DFT results

formula & space group & system & method & remark & result \\
\hline
GaAlBAs₂P & C2 & - & DFT (PBEsol) & doubtful: it relaxed to a cell whose proportions differ from the given one's by over 8% & enthalpy of formation -0.1 eV per atom \\
K₄H₃F & I4/mmm & neutral fluorine vacancy, cell size N_atoms = 32 & mBJ & - & net spin magnetisation per cell 1 Bohr magnetons; highest spin moment of any atom 0.007 Bohr magnetons \\
Ta₃Ru & Fm3̄m & (110) surface, film thickness 9.0 Å & r2SCAN meta-GGA & - & DOS within ~0.2 eV of E_F 0.909 states/eV per atom \\
disilicon carbide & I4̄m2 & - & GFN1-xTB (tight binding) & - & DOS within ~0.4 eV of E_F 0.083 states/eV per atom \\